First-principles data

(010) ordered AlAs0.75Sb0.25 surface (Cm, #8), film thickness 4.1 Å by DFT (PBE) => mean distance to the nearest neighbour 2.450 Å, distance between the film's outermost nuclei 3.128 Å, shortest distance between two atoms 2.414 Å
Sb4Se3Te3 (C2/m), (010) surface, 4.1 Å film by DFT (PBEsol) => mean distance to the nearest neighbour 2.642 Å, distance between the film's outermost nuclei 4.376 Å, shortest distance between two atoms 2.549 Å
(010) titanium monosilicide surface (Cmmm, #65), film thickness 10.2 Å by DFT (LDA) => mean distance to the nearest neighbour 2.601 Å, distance between the film's outermost nuclei 8.222 Å, shortest distance between two atoms 2.600 Å
PtSnSe3S, two-dimensional crystal by DFT (r2SCAN) => mean distance to the nearest neighbour 2.496 Å, height between the outermost atoms 2.891 Å, lattice constant a 3.733 Å, lattice constant b 6.450 Å, mean distance from Se to its 3 nearest neighbours 2.596 Å, mean distance from S to its 3 nearest neighbours 2.533 Å